When a surface Hf atom (bonded to 7 O, and to O of the adsorbate; 2.5 Å below the adsorbate-free surface's top heavy atom) beside intact adsorbed Si(OEt)4 on amorphous HfO2 with a surface OH density of 6.7 nm⁻² (surface concentration Γ = 0.84 nm⁻²) is calculated with r2SCAN ΔSCF on r2SCAN+rVV10 geometries (remark: its lab check passed, but had no case like this; one small patch, and a learned potential made the glass; its calibration, in a metal, may not carry over; a bond of the surface opens; less sure for a transition metal in a compound), the Hf 4f7/2 core-level binding energy (CLBE, from the surface's pre-adsorption vacuum level, aligned to one measured peak) is 21.09 eV.